Compound & Symmetry & Functional & Result \\
\hline
tetragonal GaScCa$_2$O & P4/mmm & r²SCAN & scandium 3d occupation number per atom 1.7; centroid of the occupied Sc 3d PDOS (E$_F$ = 0) -1.98 eV; gallium 4s occupation number per atom 1.5; centroid of the occupied Ga 4s PDOS (E$_F$ = 0) -5.86 eV; gallium 4p occupation number per atom 3.5; centroid of the occupied Ga 4p PDOS (E$_F$ = 0) -1.27 eV \\
Zr4TiNi & P4/mcc & r²SCAN & zirconium 4d occupation number per atom 3.1; centroid of the occupied Zr 4d PDOS (E$_F$ = 0) -1.44 eV; titanium 3d occupation number per atom 3.0; centroid of the occupied Ti 3d PDOS (E$_F$ = 0) -1.06 eV; nickel 3d occupation number per atom 8.8; centroid of the occupied Ni 3d PDOS (E$_F$ = 0) -2.58 eV \\
orthorhombic PbSr$_3$Te$_4$ & Pmmm & r2SCAN+rVV10 & lead 6s occupation number per atom 2.0; occupied Pb 6s band center relative to the valence band maximum -7.12 eV; lead 6p occupation number per atom 1.7; tellurium 5s occupation number per atom 1.8; occupied Te 5s band center relative to the valence band maximum -9.84 eV; tellurium 5p occupation number per atom 5.2 \\
trigonal Ac$_2$SiCl$_2$ & P$\bar{3}$m1 & r2SCAN+rVV10 & chlorine 3p occupation number per atom 5.3; occupied Cl 3p band center relative to the valence band maximum -4.95 eV \\
triclinic ZnBaP$_2$O$_7$ & P$\bar{1}$ & r²SCAN & barium 5p occupation number per atom 6.0; occupied Ba 5p band center relative to the valence band maximum -10.00 eV; zinc 3d occupation number per atom 9.9; occupied Zn 3d band center relative to the valence band maximum -3.90 eV; phosphorus 3p occupation number per atom 1.1; occupied P 3p band center relative to the valence band maximum -5.12 eV \\
triclinic C$_{12}$H$_{21}$CuN$_2$Si & P$\bar{1}$ & r2SCAN+rVV10 & silicon 3p occupation number per atom 1.3; occupied Si 3p band center relative to the valence band maximum -4.68 eV; carbon 2p occupation number per atom 3.0; occupied C 2p band center relative to the valence band maximum -5.42 eV \\
tetragonal Ag$_7$Cu$_2$ & I4/mmm & r²SCAN & copper 3d occupation number per atom 9.8; centroid of the occupied Cu 3d PDOS (E$_F$ = 0) -2.53 eV; silver 4d occupation number per atom 9.9; centroid of the occupied Ag 4d PDOS (E$_F$ = 0) -4.88 eV \\
monoclinic Mo$_3$Gd$_2$O$_{12}$ & C2/c & r²SCAN & gadolinium 5d occupation number per atom 1.1; occupied Gd 5d band center relative to the valence band maximum -2.86 eV; gadolinium 4f occupation number per atom 7.0; occupied Gd 4f band center relative to the valence band maximum -2.16 eV; molybdenum 4d occupation number per atom 3.4; occupied Mo 4d band center relative to the valence band maximum -3.80 eV \\
monoclinic NpHg$_3$Se$_2$Cl$_6$ & C2/m & r2SCAN+U & mercury 5d occupation number per atom 9.9; occupied Hg 5d band center relative to the valence band maximum -5.81 eV; neptunium 6d occupation number per atom 2.2; neptunium 5f occupation number per atom 3.8; occupied Np 5f band center relative to the valence band maximum -1.02 eV; selenium 4p occupation number per atom 4.6 \\
monoclinic Sm$_2$Ce$_2$C$_2$I$_2$Br$_3$ & C2/m & r2SCAN+rVV10 & cerium 5d occupation number per atom 1.8; centroid of the occupied Ce 5d PDOS (E$_F$ = 0) -3.43 eV; cerium 4f occupation number per atom 1.2; centroid of the occupied Ce 4f PDOS (E$_F$ = 0) -0.56 eV; samarium 5d occupation number per atom 2.1; centroid of the occupied Sm 5d PDOS (E$_F$ = 0) -3.74 eV \\
tetragonal SnAl$_2$Y & P4/mmm & r²SCAN & yttrium 4d occupation number per atom 2.5; centroid of the occupied Y 4d PDOS (E$_F$ = 0) -2.77 eV; aluminum 3p occupation number per atom 1.9; centroid of the occupied Al 3p PDOS (E$_F$ = 0) -3.52 eV; tin 5s occupation number per atom 1.3; centroid of the occupied Sn 5s PDOS (E$_F$ = 0) -7.78 eV \\
cubic Ga$_2$Sc$_6$ON & Fm$\bar{3}$m & r²SCAN & oxygen 2p occupation number per atom 4.9; centroid of the occupied O 2p PDOS (E$_F$ = 0) -7.22 eV; nitrogen 2p occupation number per atom 4.2; centroid of the occupied N 2p PDOS (E$_F$ = 0) -4.89 eV \\